Simulation summary

Within r2SCAN meta-GGA, La2Rh3PtAs4 (space group P-4m2) is found to have an electric field gradient V_zz at La of -0.62 ×10²¹ V/m², an EFG asymmetry parameter η at the La site of 0.33, a modulus of the lanthanum nuclear quadrupole coupling e²Qq/h of 3.08 MHz and a maximum lanthanum nuclear quadrupole resonance (NQR) frequency of 0.652 MHz.

Within r2SCAN meta-GGA, Ba3Ag9Al2 (space group Immm) is found to have an unscreened free-electron (Drude) plasma energy of 3.55 eV, a smallest eigenvalue of the unscreened plasma frequency tensor of 2.58 eV, a lowest plasmon energy ħω_pl of 7.57 eV, a localized surface plasmon resonance quality factor −ε_1/ε_2 at 633 nm of 0.69, a percentage of solar radiation absorbed by an opaque slab of 35 % and a fraction of daylight transmitted by a 10-nm-thick film of 38 %.

Within r2SCAN meta-GGA, Ag3Au3Sn2 (space group C2/m) is found to have an E_f of 0.00 eV atom⁻¹.

Within r2SCAN meta-GGA, 119Sn Mössbauer spectroscopy of Mn2CoSn (space group Imm2) is found to have a Sn Mössbauer isomer shift with respect to CaSnO3 or SnO2 of 1.45 mm/s, a QS(Sn) of 0.38 mm/s, an electric field gradient V_zz at Sn of -4.49 ×10²¹ V/m² and an EFG asymmetry parameter η at the Sn site of 0.30.

Nb4CrSi3 (space group I4/mcm) was studied in r2SCAN meta-GGA, where its compression modulus equals 188 GPa.

Within r2SCAN meta-GGA, strontium indium sulfide (space group Cmcm) is found to have a convex hull distance ΔE_hull of 50 meV/atom, an atomization energy per atom of 3.87 eV atom⁻¹ and a density ρ of 4.63 g/cm³.

LuWO4Cl (space group P-1) was studied in r2SCAN meta-GGA, where its energy spacing of the two uppermost valence bands equals 0.13 eV.

TlPu2O6 (space group P-31m) was studied in r²SCAN shifted to the HSE06 gap, where its calculated absorption threshold measured from the band-gap energy equals 0.54 eV, its direct absorption onset at α = 10 μm⁻¹ equals 2.04 eV, its 589 nm absorption coefficient due to k-conserving transitions equals 20 per μm and its η_max of an ideal 0.5 μm thick solar cell (direct transitions only) equals 16.2 %.

La6C2N (space group C2/m) was studied in r²SCAN+rVV10, where its lanthanum 5d occupation number per atom equals 2.0, its band center ε_5d − E_F of occupied La states equals -1.74 eV, its lanthanum 4f occupation number per atom equals 0.2, its band center ε_4f − E_F of occupied La states equals -1.83 eV, its carbon 2p occupation number per atom equals 2.9 and its band center ε_2p − E_F of occupied C states equals -1.97 eV.

Within r2SCAN meta-GGA, YPtZn11 (space group C2/m) is found to have a volume-normalised absorption cross-section of a small spherical particle in water over 400–700 nm of 14 μm²/μm³ and a volume-normalised absorption cross-section of a small spherical particle in water over 700–1350 nm of 3.8 μm²/μm³.

Within r2SCAN meta-GGA, Mn2P3 (space group C2/m) is found to have a ρλ figure of merit along the worst transport axis of 103 ×10⁻¹⁶ Ω m².

Within r2SCAN meta-GGA, Nb5Ga3 (space group I4/mcm) is found to have an orbital-resolved DOS at E_F for Nb 4d (eV⁻¹ per Nb atom) of 0.71, an orbital-resolved DOS at E_F for Ga 4s (eV⁻¹ per Ga atom) of 0.016 and an orbital-resolved DOS at E_F for Ga 4p (eV⁻¹ per Ga atom) of 0.14.

Ho3Cu4Sn4 (space group Immm) was studied in r2SCAN meta-GGA, where its volume-normalised absorption cross-section of a small spherical particle in water over 400–700 nm equals 12 μm²/μm³ and its volume-normalised absorption cross-section of a small spherical particle in water over 700–1350 nm equals 4.9 μm²/μm³.

Within r2SCAN meta-GGA, Ta8W (space group I4/mmm) is found to have an ε_1 at 633 nm of -2.2 and an imaginary part of the dielectric constant at a wavelength of 633 nm of 9.8.

Within r²SCAN+rVV10, K3LiU3S8 (space group R-3m) is found to have an effective density of states in the valence band at room temperature of 5.7e+20 cm^-3, a ΔE to next VB (same spin) of 0.00 eV and an E_VBM − E_VBM(opposite spin) of 1.39 eV.

Within r²SCAN+rVV10, 155Gd Mössbauer spectroscopy of CsGdMnTe3 (space group Cmcm) is found to have a Gd Mössbauer isomer shift with respect to a source in SmPd3 of 0.54 mm/s, a Gd quadrupole coupling constant of 2.14 mm/s, an electric field gradient V_zz at Gd of 4.85 ×10²¹ V/m² and an EFG asymmetry parameter η at the Gd site of 0.06.

Within r2SCAN meta-GGA, KTlHg2F8 (space group P2/m) is found to have an electron effective mass for density of states calculations of 0.62 mₑ, a N_C (300 K) of 1.2e+19 cm^-3, an energy separation between the two lowest conduction bands of 2.50 eV, a hole effective mass m_h* of 7.8 mₑ, a density of states effective mass of holes of 9.5 mₑ and an effective density of states in the valence band at room temperature of 7.4e+20 cm^-3.

Within r²SCAN+U, K2NaCrF6 (space group Fm-3m) is found to have an average electron effective mass of 3.60 mₑ.

Ca3SF3 (space group R-3) was studied in HSE06 hybrid DFT, where its calculated minimum direct band gap equals 2.18 eV and its calculated electronic band gap E_g with SOC included equals 1.85 eV.

CaLaCuTe3 (space group Cmcm) was studied in r²SCAN+rVV10, where its convex hull distance ΔE_hull equals 75 meV/atom, its atomization energy per atom equals 4.40 eV atom⁻¹, its density ρ equals 5.73 g/cm³ and its formation energy E_f calculated with spin–orbit coupling (SOC) equals -1.380 eV atom⁻¹.

Within r2SCAN meta-GGA, Ca3Ni2Sn7 (space group Cmmm) is found to have a ρλ figure of merit along the worst transport axis of 34.4 ×10⁻¹⁶ Ω m².

Within r2SCAN meta-GGA, GdRh4Cd (space group F-43m) is found to have an electric field gradient V_zz at Gd of 0.00 ×10²¹ V/m², an electric field gradient V_zz at Rh of -0.73 ×10²¹ V/m², an EFG asymmetry parameter η at the Rh site of 0.00 and an electric field gradient V_zz at Cd of 0.00 ×10²¹ V/m².

CdIn4Sb4Se (space group R3m) was studied in r²SCAN+rVV10, where its shortest In–Se bond length equals 2.63 Å, its shortest Cd–Sb bond length equals 2.77 Å, its shortest Cd–Se bond length equals 2.77 Å and its shortest In–Sb bond length equals 2.80 Å.

Cs2CuVCl6 (space group P-3m1) was studied in r²SCAN+U+rVV10 shifted to the HSE06 gap, where its n_⊥c (λ = 589 nm) equals 1.54 and its index of refraction for c-polarized light (589 nm) equals 2.10.

Within r²SCAN+rVV10, Sr2AlSiP (space group P21/m) is found to have a stiffness matrix element C44 of 24.6 GPa, a stiffness matrix element C55 of 18.0 GPa, a stiffness matrix element C66 of 25.1 GPa, a stiffness matrix element C15 of 4.5 GPa, a stiffness matrix element C25 of -1.1 GPa and a stiffness matrix element C35 of 6.6 GPa.

LaAc(AsO4)2 (space group I-4m2) was studied in r²SCAN shifted to the HSE06 gap, where its n_⊥c (λ = 589 nm) equals 1.78 and its index of refraction for c-polarized light (589 nm) equals 1.85.

Sr3Y2O6 (space group I4/mmm) was studied in r2SCAN meta-GGA, where its convex hull distance ΔE_hull equals 179 meV/atom, its atomization energy per atom equals 6.00 eV atom⁻¹ and its density ρ equals 4.74 g/cm³.

Within r2SCAN meta-GGA, barium monofluoride (space group Fddd) is found to have an average volume of barium atoms by Bader partitioning of 48.7 Å³ and an average volume of fluorine atoms by Bader partitioning of 17.4 Å³.

Within r2SCAN meta-GGA, Th2N2S (space group P-3m1) is found to have an elastic shear modulus of 65.7 GPa, a Young's modulus of 169 GPa, a negative ratio of transverse to axial strain of 0.28, a density ρ of 8.96 g/cm³, a bulk modulus B of 128 GPa and a universal anisotropy factor A_U of 0.14. Experiment gives it a density of 9.04 g/cm³ (Ce2O2S type, X-ray density, X-ray diffraction).

Within r²SCAN+rVV10, barium perrhenate (space group P-3m1) is found to have a calculated E_g of 4.39 eV.

Li4TaN3 (space group Ibca) was studied in r2SCAN meta-GGA, where its energy spacing of the two uppermost valence bands equals 0.05 eV.

Rb5F6 (space group C2/m) was studied in r2SCAN meta-GGA, where its net spin moment equals 0.09 μB per atom.